formula & symmetry & system & method & result \\
\hline
tetragonal ScInN$_2$ & No. 115 & +0.5% biaxial strain in the (001) plane & GW (G0W0 from PBE) & calculated min. direct gap 2.720 eV \\
orthorhombic NiRbGeO$_4$ & No. 33 & - & r2SCAN & highest spin moment of any atom 1.970 Bohr magnetons \\